Computed values

When OsCsF6 (R-3m) (+1% [1-100] uniaxial strain, lateral dimensions fixed) is calculated with HSE06 hybrid DFT, the average distance from each atom to its closest neighbor is 2.054 Å, the minimum first-shell distance around Os is 1.892 Å and the longest Os–X distance (X = first-shell neighbor) is 1.893 Å.
We ran r2SCAN meta-GGA on Mo2Ca2NO5 (P4/mmm) (at the lattice parameters of Sr2Mo2NO5) and found that its average DOS within approximately ±0.2 eV of the Fermi level is 0.246 states/eV per atom.
When BaRhSi (P213) (-3% biaxial strain in the (110) plane) is calculated with PBEsol+DMFT, the calculated band gap is 0.00 eV.
We ran vdW-DF on CH4 (I-43m) (pressure: 1.5 GPa) (remark: without LO-TO splitting) and found that its highest phonon wavenumber at q = 0 (without LO–TO splitting) is 3062 cm-1.
We ran r2SCAN+SOC on GaNi8 (I4/mmm) and found that its magnetic moment is 0.46 μB per atom.
We ran PBEsol+D3(BJ) on Ba2Si3O8 (P21) ((001)-plane biaxial strain: +1.5%, cell clamped out of plane) (remark: doubtful) and found that its orientationally averaged effective hole mass (harmonic average) is 4.463 m_e.
We ran EAM (force field) on Co4PdNi (Amm2) and found that its bulk modulus is 175 GPa.
When NpF3 (P63/m) is calculated with r2SCAN+SOC, the largest local spin magnetic moment μ_spin is 3.848 Bohr magnetons and the maximum on-site orbital magnetic moment (absolute value) is 1.077 Bohr magnetons.
When AlNaSe2 (I-42d) is calculated with HSE06 hybrid DFT, the calculated band gap is 3.63 eV.
When C22H12N2O2S (P-1) (pressure: 3 GPa) is calculated with rVV10 (remark: doubtful), the electron band mass is 4.08 m_e.
When Zr6C2O (P42/mnm) is calculated with r2SCAN+rVV10, the average DOS within approximately ±0.4 eV of the Fermi level is 0.541 states/eV per atom.
We ran GGA-PBEsol on MgSiO3 post-perovskite and found that its reflectivity R(λ = 589 nm) is 9.168 %, its 589 nm refractive index is 1.869, its extinction coefficient k at 589 nm is 0.000, its 193 nm refractive index is 2.096 and its extinction coefficient k at 193 nm is 0.155. Experiment gives MgSiO3 (enstatite (orthorhombic)) a refractive index of 1.65 (at 589 nm, single value).